Computed values

compound  space group  system  method  remark  ΔE_f [eV]
InGaAlAs₃  #156  neutral As vacancy (VAs) (next to 3 Al and 1 In), 24-atom supercell, elemental reference states  PBE  doubtful: it includes the strain energy of another functional's geometry  3.02
NbMn2Al  Fm-3m  neutral Mn-on-Al antisite, 32-atom cell, from the pure elements  PBE  doubtful  1.37
CoNiB  #69  neutral B vacancy (VB), biaxial ε_∥ = -2.4% on (100) ≡ {001}_tet, 24 atoms/cell, μ_i from the pure elements  PBEsol  -  1.61
Ga3AlPAs3  Pm  neutral Al vacancy, 32-atom cell, from the pure elements  PET-OMat-S+D3(BJ) (machine-learned potential)  -  3.65
In₂Ga₂AlAs₅  #160  neutral Al antisite on the In site (AlIn) (site 1 of 2), 40-atom supercell, elemental reference states  PET-OMat-S (machine-learned potential)  -  -0.60
TiMoN₂  #187  neutral N vacancy (VN), 36-atom supercell, elemental reference states  LDA  -  4.14
Si₁₃C₃  #6  neutral Si vacancy (VSi) (site 4 of 13), Si-rich case, periodic cell with 32 atoms  PET-OMat-S (machine-learned potential)  -  1.45
ZrTiO4  Pmc21  neutral O vacancy (next to 2 Ti and 1 Zr), 24-atom cell, from the pure elements  LDA  doubtful: it includes the strain energy of another functional's geometry  5.93